Calculated properties

At the PET-OMat-S+D3(BJ) (machine-learned potential) level, Ag2BiAsS4 (C2/m) shows a bulk modulus K of 73 GPa.
According to PBE+D3(BJ), Mo2Se3Te (P3m1) (-1% biaxial strain in the (0001) plane) has an a-axis lattice constant of 3.298 Å, a lattice constant c of 13.02 Å, a mass density of 7.534 g/cm3, a ⟨d$_{NN}$⟩ of 2.556 Å, a shortest Se–neighbor distance in the first coordination shell of 2.521 Å and a longest Se bond length in the first coordination shell of 2.533 Å.